{"compound": "LiMgIn2", "space_group": "I4/mmm", "method": "r²SCAN", "enthalpy of formation [eV/atom]": -0.25}
{"compound": "BaPdBr6", "space_group": "R-3", "method": "rev-vdW-DF2", "enthalpy of formation [eV/atom]": -0.99}
{"compound": "LiAg2IBr2", "space_group": "I-4m2", "method": "r2SCAN+rVV10", "enthalpy of formation [eV/atom]": -0.77}
{"compound": "MgHgO2", "space_group": "R-3m", "method": "HSE06", "enthalpy of formation [eV/atom]": -1.52}